Simulation summary

CuIn2S4 (space group I41/amd), Ge substituting for In, 1 in 8 / SevenNet-0 (machine-learned potential) / substitution energy 0.4 eV
PtNiSi$_{2}$(100) (space group Pmn2$_{1}$), 7.0 Å thin film / PET-OMat-S (machine-learned potential) / γ$_{surf}$ 1.5 J m⁻²
HfTiS$_{4}$ (space group P2$_{1}$2$_{1}$2) / WC (remark: doubtful: the gap is so narrow that the bands may be inverted) / electron band mass 0.73 m₀
iron hemiboride (space group I4/mcm), C atom occupying a B lattice site (CB), dopant: C, 25% / GGA-PBE / density of electronic states g(E) within roughly 0.4 eV on either side of the Fermi level 0.764 states/eV per atom / spin polarization near the Fermi level -23.98 % / cell spin magnetic moment 15.58 μ_B / largest on-site spin moment 2.085 μ_B
lanthanum(III) iodide (space group R$\bar{3}$), 2D slab, 2L / vdW-DF-cx / IP 6.7 eV
W$_{3}$S$_{5}$Se (space group Cm) / GLLB-SC / computed bandgap energy 1.6 eV
IrCoGeSi (space group P2$_{1}$) / GGA-PBE / atomic volume 13 Å³/atom
HgZn$_{3}$S$_{2}$Te$_{2}$ (space group Cm) / MACE-MPA-0+D3(BJ) (machine-learned potential) / formation energy per atom -0.4 eV/atom
Zn$_{5}$S$_{2}$Se$_{2}$Te(100) (space group Imm2), 4.0 Å thin film / r²SCAN+D3(BJ) (remark: doubtful: it includes the strain energy of another functional's geometry) / γ$_{surf}$ 0.5 J m⁻²
NbMo (space group Cmm2), neutral Nb vacancy defect (VNb) (site 1 of 3), 24-atom simulation cell / GGA-PBEsol / density of electronic states g(E) within roughly 0.4 eV on either side of the Fermi level 0.770 states/eV per atom
orthorhombic InS (space group Pnnm), (010) surface, 21.4 Å film / GGA-PBEsol / γ$_{surf}$ 0.8 J m⁻²
ThCr2Si2-type BaPd$_{2}$As$_{2}$(100) (space group I4/mmm), 6.7 Å thin film / GGA-PBE / density of electronic states g(E) within roughly 0.2 eV on either side of the Fermi level 0.543 states/eV per atom
Ag2Al3 (space group C2/m), (001) surface, 5.0 Å film / RPBE (remark: doubtful: it includes the strain energy of another functional's geometry) / γ$_{surf}$ 0.9 J m⁻²
Pb$_{2}$STe(11$\bar{2}$0) (space group R$\bar{3}$m), 8.7 Å thin film / GGA-PBEsol / electron affinity χ 3.7 eV
FeCoPtNi (space group Pmmm), Al substituting for Co, 1 in 8 / GGA-PBEsol / lattice parameter along the a axis 3.595 Å / lattice parameter b 3.629 Å / lattice parameter c 3.682 Å / ⟨d$_{NN}$⟩ (dopant site, 12-fold coordination) 2.603 Å / atomic volume change ΔΩ/Ω$_{0}$ 0.605 %
Ba$_{2}$P(10$\bar{1}$1) (space group R$\bar{3}$m), 15.6 Å thin film / WC / computed bandgap energy 0.0 eV
low quartz (silicon(IV) oxide), (0001)-oriented surface, 9.1 Å thin film / r²SCAN (remark: doubtful: it includes the strain energy of another functional's geometry) / γ$_{surf}$ 2.6 J m⁻² [experimental value: SiO2 (quartz, P3121): mean surface energy 0.78 J/m² (powder)]
InGaS$_{2}$ (space group R3m), 2D slab, 2L / HSE (remark: doubtful) / IP 6.3 eV
PbCdTe$_{2}$(100) (space group Pmn2$_{1}$), 6.8 Å thin film / GGA-PBE / γ$_{surf}$ 0.4 J m⁻²
fcc metallic silver(001), 8.2 Å thin film / GGA-PBE / vacuum work function 4.2 eV [experimental value: work function 4.64 eV (fcc, single crystal, (001) face)]
BiSbSTe$_{2}$(010) (space group C2/m), 6.3 Å thin film / PET-OMAD-S+D3(BJ) (machine-learned potential) / γ$_{surf}$ 0.8 J m⁻²
Sb$_{2}$SeTe$_{2}$ (space group Pm), 2D slab, 2L / r²SCAN (remark: doubtful) / IP 5.1 eV
W$_{3}$MoSe$_{8}$ (space group P$\bar{6}$m2), I atom occupying a Se lattice site (ISe) (site 1 of 4), 1 out of 24 / GGA-PBE (remark: doubtful) / cell spin magnetic moment 0.000 μ_B / largest on-site spin moment 0.000 μ_B
B3 aluminium arsenide(110), 10.0 Å thin film / HSE / IP 5.8 eV [experimental value: AlAs (F-43m): ionisation energy 6 eV]